DFT results

Q: What does HSE06 give for Ba2CdB2O6 [C2/m, No. 12]?
A: The average distance from Ba to its 9 nearest neighbors is 2.826 Å.

Task: estimate the r²SCAN result for BaBiBS4 [C2/m].
Answer: average distance from Ba to its 9 nearest neighbors 3.345 Å